DFT results

SCAN run on Zr4GaC2P [P-6m2], Hf substituting for Zr (site 2 of 2), 6.25% Hf finished: density of states within about 0.4 eV of the Fermi energy = 0.360 states/eV per atom
r²SCAN run on Pt2Ru3 [I4/mmm], neutral antisite ruthenium on the platinum sublattice, 25-atom cell finished: density of states within about 0.4 eV of the Fermi energy = 0.995 states/eV per atom